Within DD-PBE0 on HSE06 geometries, a Pt_{Ga} center in wurtzite gallium(III) nitride [P63mc, No. 186] (q = 0, S = 3/2, approximately C_3v symmetry) is found to have a total gallium spin population of 0.12 electrons, a total nitrogen spin population of 1.35 electrons and a total platinum spin population of 1.53 electrons.